DFT results

## IrAl2Ge3 (I4cm)
DFT (PBEsol) results
cell volume per atom: 17.0 A^3/atom

## LiNbB4 (P6/mmm)
DFT (r2SCAN) results
density ρ: 4.26 g/cm^3
energy above the convex hull of competing phases: 36 meV per atom
E_coh: 5.98 eV per atom
N(EF): 0.10 per eV per atom

## chromium antimonate (CrSbO4) (I4_1md)
r2SCAN+U results
density ρ: 6.08 g/cm^3
energy above the convex hull of competing phases: -120 meV per atom

## chalcopyrite CuBSe2
hybrid DFT (HSE06) results
calculated smallest valence-to-conduction band separation at the same k-point: 2.39 eV

## Ca2AuPb (P4/mmm)
phonons alone in r2SCAN, at 300 K results
r2SCAN electron mean free path at 300 K: 8.9 nm

## Ga3P3Se2S10 (P1)
r2SCAN+rVV10 results
conduction-band density of states effective mass: 0.96 m_e
smallest principal value of the conduction-band effective mass tensor: 0.59 m_e
largest principal value of the conduction-band effective mass tensor: 1.27 m_e
energy of the next band above the CBM at the same k-point, relative to the CBM: 0.81 eV
DOS effective mass md* for holes: 1.72 m_e
smallest principal effective mass of holes: 1.07 m_e

## LiTaN2 (P-6m2)
r2SCAN+rVV10 results
cell volume per atom: 11.0 A^3/atom

## K2PdH3 (Cmcm)
r2SCAN+rVV10 results
cell volume per atom: 17.3 A^3/atom

## CsLuO2 (P6_3/mmc)
r2SCAN, of the electrons alone, at long wavelengths results
refraction index: 1.984
birefringence: 0.049

## NaDyTi2O6 (P21/m)
DFT (r2SCAN) results
cell volume per atom: 10.9 A^3/atom

## Ca2SnS4 (Cmmm)
r2SCAN+rVV10 results
net magnetic moment μ: 0.00 μB per atom

## K2PdH4 (I4/mmm)
hybrid DFT (HSE06) results
calculated smallest valence-to-conduction band separation at the same k-point: 3.91 eV

## AuAlSe2 (R-3m)
G0W0 with spin-orbit coupling results
calculated Eg: 2.21 eV

## IrI4F2 (I4/mmm)
rev-vdW-DF2 results
cell volume per atom: 27.6 A^3/atom

## Tl9SbTe3S3 (P1)
r2SCAN+rVV10 results
density ρ: 8.27 g/cm^3
energy above the convex hull of competing phases: 6 meV per atom
E_coh: 2.92 eV per atom

## LiCa3SnSb (Pmc2_1), gap: G0W0, wavelength: 1064, thickness: 500
G0W0@r2SCAN results
calculated G0W0 band gap to which the spectrum is shifted: 0.96 eV
calculated electronic energy gap Eg in the G0W0 approximation: 0.96 eV

## ThRh3B (Pm-3m)
DFT (PBEsol) results
intrinsic resistivity at 300 K: 11.6 μΩ cm

## CsSb5Te8 (C2/m)
r2SCAN+rVV10 results
cell volume per atom: 36.0 A^3/atom

## LiCoAl5 (P4/mmm)
phonons alone in r2SCAN, at 300 K results
r2SCAN electron mean free path at 300 K: 16.5 nm

## Ca2SbI (R-3m)
DD-RSH-CAM with spin-orbit coupling results
calculated Eg: 1.90 eV

## cesium lithium molybdate (CsLiMoO4) (P3c1)
r2SCAN+U results
net magnetic moment μ: 0.00 μB per atom

## K2CdSiTe4 (C2)
r2SCAN+rVV10 results
cell volume per atom: 35.9 A^3/atom

## Rb3Ga4SbBr12 (I23)
r2SCAN+rVV10 results
cell volume per atom: 33.3 A^3/atom

## Na2AuBi (P6_3/mmc)
r2SCAN+rVV10 results
density ρ: 7.48 g/cm^3
energy above the convex hull of competing phases: 71 meV per atom
E_coh: 2.50 eV per atom
N(EF): 0.10 per eV per atom

## Y2PSe (I4_1/amd)
DFT (r2SCAN) results
E_f: -2.03 eV per atom

## Zn2NiGeO5 (Cm)
PET-OMat, quasi-harmonic to first order (on a structure that the potential relaxed and DFT didn't) results
αL (directional avg., 300 K, ML potential): 10.6 ppm/K
average linear CTE (300–1000 K, MLIP): 12.2 ppm/K
Grüneisen γ (300 K, ML potential): 1.43

## Cd3Ti4S8Cl6 (C2/m)
hybrid DFT (HSE06) results
calculated smallest valence-to-conduction band separation at the same k-point: 1.50 eV

## RhIr (P4/mmm)
DFT (LDA) results
R(58.4 nm) from TDDFT: 28.9 %
R(30.4 nm) from TDDFT: 2.28 %
TD-DFT optical penetration depth δp at λ = 58.4 nm: 3.8 nm
TD-DFT optical penetration depth δp at λ = 30.4 nm: 13.6 nm

## LiCoF4 (P2_1/c)
harmonic phonons (r2SCAN+U, with PBEsol+U's Born charges) results
minimum Γ-point optical phonon frequency using r2SCAN with a Hubbard U correction (imaginary modes negative): 62 cm⁻¹
max. phonon frequency at q = 0 (r2SCAN+U, without NAC): 596 cm⁻¹
min ωph(q) over cell-doubling q (r2SCAN+U, < 0 if imaginary): 67 cm⁻¹
imaginary soft-mode frequency from r2SCAN with a Hubbard U correction (most negative value, 0 if none): 0 cm⁻¹
maximum phonon frequency (r2SCAN+U): 667 cm⁻¹
r²SCAN+U mean phonon frequency ⟨ω⟩: 302 cm⁻¹

## La4O2N2Se (R3m)
DFT (r2SCAN) results
high-frequency relative permittivity: 6.50
frequency of the softest optical mode at the Brillouin-zone center: 54 cm⁻¹
ω_max(Γ) with LO–TO splitting: 495 cm⁻¹

## ZrTiTlC (P-3m1)
isotropic Eliashberg theory in PBEsol results
superconducting Tc within the isotropic approximation to Eliashberg theory: 0.0 K

## LiRhBi (F-43m)
DFT (r2SCAN) results
net magnetic moment μ: 0.00 μB per atom